Simulation summary

Compound, Symmetry, Functional, Shear strain corresponding to the ideal shear strength [%], Ideal shear strength on the (001) plane along the a axis [GPa]
hexagonal titanium cadmium boride (Ti3CdB4), "P-6m2, no. 187", r2SCAN, 4, 2.0
tetragonal tantalum beryllium boride (TaBeB), "I4_1md, no. 109", r2SCAN, 25, 47.0
Mg3Hf5B8, P-3m1, r2SCAN, 4, 2.1
tetragonal lanthanum nickel oxide (La4Ni3O10), "I4/mmm, no. 139", r2SCAN, 18, 13.0
LaPrAl2O6, R32, r2SCAN, 19, 19.6